Simulation summary

According to DD-RSH-CAM, Ta on Nb's site in B-Nb2O5 [C2/c] (remark: this charge state isn't settled) has a closest tantalum–oxygen distance, charge state +2 of 1.81 angstrom, a distance of the Ta atom from the lattice site, charge +2 of 0.17 angstrom, a closest tantalum–oxygen distance, charge state 0 of 1.81 angstrom and a distance of the Ta atom from the lattice site, charge 0 of 0.03 angstrom. At the DD-RSH-CAM level, tantalum on the hafnium site (Ta_Hf) in o-hafnium dioxide [Pca2_1, #29] shows a closest tantalum–oxygen distance, charge state -3 of 2.03 angstrom, a distance of the Ta atom from the lattice site, charge -3 of 0.72 angstrom, a closest tantalum–oxygen distance, charge state -5 of 2.08 angstrom and a distance of the Ta atom from the lattice site, charge -5 of 0.67 angstrom.